1. beryllium lithium vanadium oxide (BeLiVO₄) (I4̄, tetragonal): DFT (PBEsol) lowest zone-centre optic mode frequency (negative when imaginary) 216.5 1/cm, mean high-frequency relative permittivity 3.546, directionally averaged long-wavelength refractive index 1.883, birefringence Δn (ne − no) -0.017
2. stannite-type copper cadmium tin sulphide, P = 1.5 GPa: DFT (r2SCAN) lowest zone-centre optic mode frequency (negative when imaginary) 58.52 1/cm
3. zirconium ruthenium boride (ZrRu₃B) (Pm3̄m, cubic): DFT (PBEsol) lowest zone-centre optic mode frequency (negative when imaginary) 148.3 1/cm, electron-phonon coupling parameter 0.229, mean free path of electrons at 300 K 13.55 nm
4. gallium(III) arsenate (I4₁/amd, tetragonal): DFT (PBEsol) lowest zone-centre optic mode frequency (negative when imaginary) 38.91 1/cm, mean high-frequency relative permittivity 4.490, directionally averaged long-wavelength refractive index 2.119
5. sodium lithium gold fluoride (NaLiAu₂F₈) (C2/m, monoclinic): hybrid DFT (HSE06) (remark: doubtful: two programs disagree under PBEsol) lowest zone-centre optic mode frequency (negative when imaginary) -77.24 1/cm
6. GeSbScSe₄ (R3m, rhombohedral): DFT-LDA lowest zone-centre optic mode frequency (negative when imaginary) 44.42 1/cm
7. half-Heusler CuMgSb (F4̄3m, cubic), keeping the MgRhSb lattice: DFT (PBEsol) lowest zone-centre optic mode frequency (negative when imaginary) 163.6 1/cm
8. T′-lanthanum copper oxide (I4/mmm, tetragonal), (110) biaxial strain, ε = +2%: hybrid DFT (HSE06) lowest zone-centre optic mode frequency (negative when imaginary) 105.8 1/cm
9. BaIn₂S₂Se₂ (Cccm, orthorhombic): DFT (PBEsol) lowest zone-centre optic mode frequency (negative when imaginary) 40.09 1/cm, mean high-frequency relative permittivity 6.104, average lattice thermal conductivity at 300 K 2.102 W m-1 K-1, isotropic average of the lattice thermal conductivity tensor at 300 K in the absence of isotopic disorder 2.117 W m-1 K-1, directionally averaged long-wavelength refractive index 2.471
10. ordered Sr₀.₅Ca₀.₅O (P4/mmm, tetragonal): DFT (PBEsol) lowest zone-centre optic mode frequency (negative when imaginary) 139.6 1/cm
11. yttrium ruthenium gallium boride (YRu₂Ga₂B) (P4/mmm, tetragonal): SevenNet-l3i5 (machine-learned potential) lowest zone-centre optic mode frequency (negative when imaginary) 47.64 1/cm
12. RuZn2 (P4/mmm): DFT-LDA lowest zone-centre optic mode frequency (negative when imaginary) 69.90 1/cm